DFT results

A-lanthanum oxide, substitutional Mo impurity at the La site (Mo$_{\mathrm{La}}$) by DFT-HSE06 => zero phonon line (electron capture at charge +3) 2.96 eV, relaxation energy (electron capture at charge +3) 1.14 eV, mean phonon energy (electron capture at charge +3) 79 meV, lower bound on the Huang Rhys factor (electron capture at charge +3) 14.6, classical barrier to nonradiative capture (electron capture at charge +3) 0.72 eV, emission peak if radiative (electron capture at charge +3) 1.81 eV